Calculated properties

[PBEsol] K4NaCl5(001) [I4/m], 12.3 Å film: theoretical smallest direct gap = 4.989 eV
[revTPSS] LaWB4 [Cmmm]: density of states within about 0.4 eV of the Fermi energy = 0.130 states/eV per atom